Q: What does PBEsol give for AlGa3Si4O14 in P1?
A: The hole mass (harmonic mean over directions) is 3.668 m_e.

Q: What does LAK give for WSc6O12 in #148 (pressure: 1.5 GPa)?
A: The hole mass (harmonic mean over directions) is 1.175 m_e.

Q: What does r²SCAN give for MgLi2I4 in #65 (remark: doubtful)?
A: The hole mass (harmonic mean over directions) is 0.764 m_e.

Q: What does r²SCAN give for InMn2CuTe4 in #121?
A: The hole mass (harmonic mean over directions) is 0.741 m_e and the largest spin moment on one atom is 4.435 μB.

Q: What does MS-PBEl give for Ga2Te5 in I4/m (+1% uniaxial strain along [100]) (remark: doubtful)?
A: The hole mass (harmonic mean over directions) is 0.417 m_e.

Q: What does LDA give for BaSF in #12 (remark: doubtful)?
A: The hole mass (harmonic mean over directions) is 2.087 m_e.

Q: What does PBEsol give for CdMnSe2 in Cm (+1.6% biaxial strain in the (001) plane, other dimensions held) (remark: doubtful)?
A: The hole mass (harmonic mean over directions) is 0.392 m_e.

Task: estimate the rVV10 result for C8H8OSe2 in #2.
Answer: hole mass (harmonic mean over directions) 2.293 m_e, shear modulus (Hill average) 4.72 GPa, Young's modulus (Hill average) 12.72 GPa and Poisson's ratio (Hill average) 0.349

Q: What does LDA give for rocksalt BeO?
A: The hole mass (harmonic mean over directions) is 0.943 m_e, the shear modulus (Hill average) is 178.0 GPa, the Young's modulus (Hill average) is 437.7 GPa, the elastic constant C11 is 369.0 GPa and the elastic constant C12 is 220.0 GPa.
In experiments on BeO (P63mc), the shear modulus is 161.8 GPa (polycrystal, 298 K) and the Young's modulus is 380 GPa (ceramic, 298 K).

Q: What does r2SCAN+D3(BJ) give for Zn2Sn3CuO6 in #35 (remark: doubtful: the gap is so narrow that the bands may be inverted)?
A: The hole mass (harmonic mean over directions) is 0.682 m_e.

Q: What does r²SCAN give for ordered BePbS0.5Se1.5 in #156?
A: The hole mass (harmonic mean over directions) is 0.556 m_e.

Q: What does PBEsol give for AlGaSTeSe in #1 ((100) plane strained biaxially by -0.5%)?
A: The hole mass (harmonic mean over directions) is 0.518 m_e, the median energy of the optical transitions is 4.771 eV, the energy relative to the unstrained cell is 0.410 meV/atom and the mean in-plane stress, positive in tension is -0.374 GPa.

Task: estimate the GLLB-SC result for Sr4AsBr5 in #12.
Answer: hole mass (harmonic mean over directions) 0.991 m_e

Q: What does rev-vdW-DF2 give for ordered Ga0.5Al0.5Se in #187 ((0001) plane strained biaxially by -3%)?
A: The hole mass (harmonic mean over directions) is 0.359 m_e, the median energy of the optical transitions is 4.747 eV, the energy relative to the unstrained cell is 16.81 meV/atom and the mean in-plane stress, positive in tension is -3.685 GPa.

Task: estimate the r2SCAN+D3(BJ) result for Sn6H16O4P2 in #2 (ε_biax = +1.5% in the (100) plane, all other strains zero).
Answer: hole mass (harmonic mean over directions) 1.410 m_e, energy relative to the unstrained cell 0.642 meV/atom and mean in-plane stress, positive in tension 0.459 GPa

Task: estimate the r2SCAN+SOC result for ThNa2Sb2 in #164 (+2.25% shear deformation between [1-100] and [11-20]) (remark: doubtful).
Answer: hole mass (harmonic mean over directions) 0.392 m_e